Simulation summary

r²SCAN ΔSCF run on InGaZnO4 (amorphous, low density, 4.75 g/cm³), In atom (with a share of the trapped electrons; neighbours O at 2.17 and 2.22 Å; nearest metal Zn at 3.21 Å; 3.54 Å from the defect) at interstitial H (charge -1; as a hydroxyl; nearest metals Ga at 2.4 Å, Ga at 2.5 Å, Zn at 2.5 Å, Zn at 3.2 Å and In at 3.4 Å) (remark: not checked against measurements; a learned potential made the glass; metals trap two of the electrons, and in HSE06 such forms are almost never as stable as charge +1; includes a lasting rearrangement of the glass; without the cell's charged background, about 0.2 eV higher per unit of positive charge) finished: core-level In 3d binding-energy shift (relative to its element's mean in the defect-free film) = -0.57 eV
harmonic transition-state theory on RPBE//rev-vdW-DF2 run on the reaction N2H4* → NH2NH* + H* on Mo(110) precovered with 10.7 O per nm², 1.12 nm² cell (remark: the layer has a lower arrangement that the search missed; the barrier may be too high, as the path starts above the reactants' lowest state; any barrier to entering the layer is left out) finished: log10 of the reaction probability per collision from the gas (300 °C, if the layer doesn't block it) = -6.5